Simulation summary

the reaction Mo(acac)3(g) + 18 N2O(g) → Mo(s) + 9 CO2(g) + 6 CO(g) + 21/2 H2(g) + 18 N2(g), acac: acetylacetonate by rev-vdW-DF2 (remark: this method missed its lab check, putting depositions too far uphill) => reaction energy (electronic) -29.83 eV, ΔrG at 200 °C, pi = 1 bar for every gas -49.51 eV, ΔrG at 300 °C, pi = 1 bar for every gas -52.94 eV, ΔrG at 400 °C, pi = 1 bar for every gas -56.42 eV
reaction Ru(EtCp)2(g) + 5 CH3CH2OH(g) → Ru(s) + 5 CH3CHO(g) + 7 C2H4(g) by RPBE//rev-vdW-DF2 (remark: this method missed its lab check, putting depositions too far uphill) => reaction energy (electronic) 4.85 eV, ΔrG at 200 °C, pi = 1 bar for every gas -1.01 eV, ΔrG at 300 °C, pi = 1 bar for every gas -2.05 eV, ΔrG at 400 °C, pi = 1 bar for every gas -3.09 eV
reaction Rh(C2H4)2Cp(g) + 1/2 H2(g) → Rh(s) + CpH(g) + 2 C2H4(g) by RPBE//rev-vdW-DF2 (remark: this method missed its lab check, putting depositions too far uphill) => reaction energy (electronic) 0.00 eV, ΔrG at 200 °C, pi = 1 bar for every gas -1.23 eV, ΔrG at 300 °C, pi = 1 bar for every gas -1.48 eV, ΔrG at 400 °C, pi = 1 bar for every gas -1.72 eV
reaction Ir(acac)3(g) + 3/2 BH3(g) → Ir(s) + 3/2 BH2OC(CH3)(CHC(CH3)(O))(g) + 3/2 Hacac(g), Hacac: acetylacetone (enol), acac: acetylacetonate by optB88-vdW//rev-vdW-DF2 (remark: this method missed its lab check, putting depositions too far uphill) => reaction energy (electronic) -3.63 eV, ΔrG at 200 °C, pi = 1 bar for every gas -4.14 eV, ΔrG at 300 °C, pi = 1 bar for every gas -4.26 eV, ΔrG at 400 °C, pi = 1 bar for every gas -4.37 eV